Calculated properties

According to r²SCAN, α-Al11La3 has an orbital-resolved DOS at E_F for La 5d (eV⁻¹ per La atom) of 0.31, an orbital-resolved DOS at E_F for La 4f (eV⁻¹ per La atom) of 0.088 and an orbital-resolved DOS at E_F for Al 3p (eV⁻¹ per Al atom) of 0.15.
According to r²SCAN, Zn2BaF6 (C2/m) has a barium 5p occupation number per atom of 5.9, a band center ε_5p − E_VBM of occupied Ba states of -9.22 eV, a zinc 3d occupation number per atom of 10, a band center ε_3d − E_VBM of occupied Zn states of -2.80 eV, a fluorine 2p occupation number per atom of 5.8 and a band center ε_2p − E_VBM of occupied F states of -2.31 eV.
At the r2SCAN+rVV10 level, USc3Rb3Se8 (R-3m) shows an average volume per atom of 29.4 Å3/atom.
At the r2SCAN+rVV10 level, C16H18FNO2 (C2) shows a m_e* of 16.00 m_e.
According to r²SCAN, Y5Ga2 (C2/c) has a worst-axis ρ_0λ of 98.5 ×10⁻¹⁶ Ω m² and a degree of spin polarization of the current of 80 %.
At the HSE level, TcLiO2F4 (P-421m) shows a calculated band-gap energy of 4.18 eV.
At the r2SCAN+U level, IrCu3Cs2F12 (R-3m) shows a mean net atomic charge of Cs from Bader analysis of 0.95 e, a mean net atomic charge of Cu from Bader analysis of 1.45 e, a mean net atomic charge of Ir from Bader analysis of 2.15 e and a mean net atomic charge of F from Bader analysis of -0.70 e.
According to r²SCAN, VMnNa2Se4 (P2/m) has a DOS at the Fermi level of 0.34 per eV per atom.
At the r²SCAN level, AlMn2TiC2 (P63/mmc) shows a real dielectric function ε_1(633 nm) of 9.0 and an imaginary part of the dielectric function at 633 nm of 23.
At the r2SCAN+rVV10 level, PuMgRbTe3 (P21/m) shows an E_hull of 24 meV atom⁻¹, an E_coh of 3.60 eV per atom, a theoretical density of 5.38 g cm⁻³ and a DFT+SOC formation energy of -1.267 eV per atom.
At the r²SCAN level, Ga3InSr (Cmcm) shows an ε_2^inter(0.5 eV) of 24, an ε_2^inter(0.75 eV) of 28, an ε_2^inter(1 eV) of 32, an ε_2^inter(1.25 eV) of 29, an ε_2^inter(1.5 eV) of 28 and an ε_2^inter(2 eV) of 28.
According to r²SCAN, silver metaborate (C2/m) (remark: elastically unstable) has a C46 of 8.1 GPa.
At the r²SCAN level, IrCu2O5 (C2/c) shows a net magnetic moment μ of 0.00 Bohr magnetons per atom.
At the r²SCAN level, Au3Ag2Sb (Cmmm) shows an orbital-resolved DOS at E_F for Ag 4d (eV⁻¹ per Ag atom) of 0.047, an orbital-resolved DOS at E_F for Au 5d (eV⁻¹ per Au atom) of 0.079, an orbital-resolved DOS at E_F for Sb 5s (eV⁻¹ per Sb atom) of 0.045 and an orbital-resolved DOS at E_F for Sb 5p (eV⁻¹ per Sb atom) of 0.54.
At the r2SCAN+rVV10 level, NH4ScF4 (Pnma) shows an effective mass of holes in the c direction of 5.3 m_e, a b-axis hole effective mass of 38 m_e and a hole effective mass along [100] of 43 m_e.
At the r2SCAN+U level, TiCoF6 (R-3) shows a V_zz at the Co nucleus of 9.03 ×10²¹ V/m², a η of the EFG at Co of 0.00, an unsigned quadrupole coupling constant (QCC) of Co of 91.8 MHz, a Co NQR frequency ν_NQR (highest line) of 19.7 MHz, a V_zz at the Ti nucleus of -0.25 ×10²¹ V/m² and a η of the EFG at Ti of 0.03.
According to r²SCAN, Sr2Ir2CuSi3 (Amm2) has a modulus of elasticity in shear of 67.7 GPa, a tensile modulus of 169 GPa, a Poisson's ratio ν of 0.25, a theoretical density of 7.76 g cm⁻³, a bulk modulus of 110 GPa and a universal elastic anisotropy index of 0.17.
According to r2SCAN+U, V2LaCaO6 (Pm) has a ΔE_f of -3.12 eV per atom.
At the r²SCAN level, Sc2RhIn (P4/mmm) shows an average Bader volume per Sc atom of 11.7 Å³, an average Bader volume per Rh atom of 25.3 Å³ and an average Bader volume per In atom of 29.8 Å³.
At the r²SCAN level, Al4CoSr (Pmma) shows a V_zz at the Sr nucleus of -3.81 ×10²¹ V/m², a η of the EFG at Sr of 0.91, an unsigned quadrupole coupling constant (QCC) of Sr of 28.1 MHz, a Sr NQR frequency ν_NQR (highest line) of 4.35 MHz, a V_zz at the Co nucleus of 1.18 ×10²¹ V/m² and a η of the EFG at Co of 0.76.
According to r²SCAN, Cu2Ni4Sr3P6 (Immm) has an unscreened Drude plasma frequency ħω_p of 3.81 eV, a lowest principal unscreened plasma frequency of 2.95 eV, a lowest plasmon energy of 16.30 eV, a −ε_1/ε_2 at 633 nm of 0.21, a solar absorptance of an opaque sample of 45 % and a daylight transmittance of a 10 nm film of 51 %.
At the HSE level, Pu3PaRb3Se8 (R-3m) shows a calculated minimum vertical gap between the valence and conduction bands of 1.90 eV.
At the r²SCAN level, Au3Pt2La3 (Cmcm) shows an absorption cross section per unit volume of a small sphere in water from 400 to 700 nm of 17 μm²/μm³ and an absorption cross section per unit volume of a small sphere in water from 700 to 1350 nm of 7.3 μm²/μm³.
At the r2SCAN+U level, Fe2YBaO5 (Pmma) shows a hole effective mass along [100] of 3.3 m_e and an effective mass of holes in the c direction of 44 m_e.
At the r2SCAN+rVV10 level, ZrAg3Y3Te8 (R-3m) shows a minimum Zr–Te interatomic distance of 2.95 Å, a minimum Ag–Te interatomic distance of 3.01 Å and a minimum Y–Te interatomic distance of 3.07 Å.
According to r²SCAN, Ga12Zn3Ag (C2/m) has a minimum Ag–Ga interatomic distance of 2.67 Å, a smallest gallium–gallium separation d_min of 2.67 Å and a minimum Zn–Ga interatomic distance of 2.67 Å.
At the r2SCAN+rVV10 level, C8H9CoNO6 (P-1) shows a bulk modulus B_0 of 29 GPa.
According to r²SCAN, TiMo2 (I4/mmm) has an absorption cross section per unit volume of a small sphere in water from 400 to 700 nm of 9.6 μm²/μm³ and an absorption cross section per unit volume of a small sphere in water from 700 to 1350 nm of 3.7 μm²/μm³.
At the r²SCAN level, Ga3Ho (P63/mmc) shows a mean net atomic charge of Ho from Bader analysis of 1.40 e and a mean net atomic charge of Ga from Bader analysis of -0.47 e.
At the r²SCAN level, Ca3NiAl3Si2 (P-62m) shows a mean net atomic charge of Ca from Bader analysis of 1.31 e, a mean net atomic charge of Ni from Bader analysis of -1.77 e, a mean net atomic charge of Al from Bader analysis of 0.70 e and a mean net atomic charge of Si from Bader analysis of -2.13 e.
At the r²SCAN level, Hf2NiYN4 (Cmcm) shows an orbital-resolved DOS at E_F for Y 4d (eV⁻¹ per Y atom) of 0.059, an orbital-resolved DOS at E_F for Ni 3d (eV⁻¹ per Ni atom) of 0.85, an orbital-resolved DOS at E_F for Hf 5d (eV⁻¹ per Hf atom) of 0.098 and an orbital-resolved DOS at E_F for N 2p (eV⁻¹ per N atom) of 0.14.
According to r2SCAN+rVV10, K3Sc2CrSe6 (C2/m) has a minimum Cr–Se interatomic distance of 2.61 Å, a minimum Sc–Se interatomic distance of 2.72 Å and a minimum K–Se interatomic distance of 3.20 Å.